Simulation summary

At the rev-vdW-DF2 level, an ordered monolayer of the sulfonic acid C18H38O3S (R-SO3H → RSO3* + H*, R = octadecyl, H* on a surface anion) on unmodified ZrO2(-111) in the monoclinic phase (4.51 molecules per nm², 2 per cell) (remark: this kind of calculation missed its lab check; such tilts were far too large) shows an average inclination of the tails to the substrate normal of 41 °.

According to rev-vdW-DF2, an ordered monolayer of the carboxylic acid C5H10O2 (R-COOH → RCOO* + ½ H2, R = butyl) on clean Ta(110) (3.72 molecules per nm², 2 per cell) (remark: this kind of calculation missed its lab check; such tilts were far too large; a carboxylate has bent over, and binds through its carbon too) has an average inclination of the tails to the substrate normal of 53.5 °.

At the rev-vdW-DF2 level, an ordered monolayer of the sulfonic acid C4H10O3S (R-SO3H → RSO3* + H*, R = butyl, H* on a surface anion) on adsorbate-free α-Al2O3(0001) (3.41 molecules per nm², 2 per cell) (remark: this kind of calculation missed its lab check; such tilts were far too large) shows an average inclination of the tails to the substrate normal of 47 °.

At the rev-vdW-DF2 level, an ordered monolayer of the phosphonic acid C12H27O3P (R-PO(OH)2 → RPO3H* + H*, R = dodecyl, H* on a surface anion) on bare anatase TiO2(101) (5.17 molecules per nm², 2 per cell) (remark: this kind of calculation missed its lab check; such tilts were far too large; protons moved, so the layer isn't quite the equation's product) shows an average inclination of the tails to the substrate normal of 24.5 °.

At the rev-vdW-DF2 level, an ordered monolayer of the thiol C7H8S (R-SH → RS* + ½ H2, R = benzyl) on clean Au(111) (3.92 molecules per nm², 2 per cell) (remark: this kind of calculation missed its lab check; without the metal adatoms that real thiolates bind; such tilts were far too large; without the herringbone reconstruction) shows an average inclination of the tails to the substrate normal of 35 °.

According to rev-vdW-DF2, an ordered monolayer of the sulfonic acid C12H26O3S (R-SO3H → RSO3* + ½ H2, R = dodecyl) on bare Cu(100) (5.26 molecules per nm², 2 per cell) (remark: this kind of calculation missed its lab check; such tilts were far too large) has an average inclination of the tails to the substrate normal of 27.5 °.

According to rev-vdW-DF2, an ordered monolayer of the silanetriol C12H12O3Si (O-H* + R-Si(OH)3 → O-Si(OH)2R* + H2O, R = biphenyl-4-yl) on α-cristobalite SiO2(101) with 4.9 single silanols per nm² (4.9 molecules per nm², 2 per cell) (remark: this kind of calculation missed its lab check; such tilts were far too large; the silanes aren't cross-linked; includes a rearrangement of the surface) has an average inclination of the tails to the substrate normal of 5 °.

At the rev-vdW-DF2 level, an ordered monolayer of the phosphonic acid C18H39O3P (R-PO(OH)2 → RPO3H* + H*, R = octadecyl, H* on a surface anion) on unmodified WO3(001) in the monoclinic phase (3.69 molecules per nm², 2 per cell) (remark: this kind of calculation missed its lab check; such tilts were far too large; protons moved, so the layer isn't quite the equation's product) shows an average inclination of the tails to the substrate normal of 50.5 °.

According to rev-vdW-DF2, an ordered monolayer of the silanetriol C8H20O3Si (O-H* + R-Si(OH)3 → O-Si(OH)2R* + H2O, R = octyl) on β-Si3N4(0001) surface with 6.0 OH/nm² and 6.0 NH/nm² (4 molecules per nm², 2 per cell) (remark: this kind of calculation missed its lab check; such tilts were far too large; the silanes aren't cross-linked) has an average inclination of the tails to the substrate normal of 33 °.

At the rev-vdW-DF2 level, an ordered monolayer of the amine C12H27N (R-NH2 → RNH2*, R = dodecyl) on unmodified Cu2O (111) surface (4.84 molecules per nm², 3 per cell) (remark: this kind of calculation missed its lab check; such tilts were far too large; a non-stoichiometric surface may be more stable; not every molecule is bonded to the surface; includes a rearrangement of the surface) shows an average inclination of the tails to the substrate normal of 32.7 °.

At the rev-vdW-DF2 level, an ordered monolayer of the alkene C10H20 (Si-H* + R-CH=CH2 → Si-CH2CH2R*, R = octyl) on H-capped Si(111) (every first-layer Si bearing a single H) (5.21 molecules per nm², 2 per cell) (remark: this kind of calculation missed its lab check; such tilts were far too large) shows an average inclination of the tails to the substrate normal of 7.5 °.

According to rev-vdW-DF2, an ordered monolayer of the thiol C12H23F3S (R-SH → RS* + H*, R = 12,12,12-trifluorododecyl, H* on a surface anion) on bare monoclinic HfO2(001) (2.53 molecules per nm², 2 per cell) (remark: this kind of calculation missed its lab check; such tilts were far too large; includes a rearrangement of the surface) has an average inclination of the tails to the substrate normal of 63 °.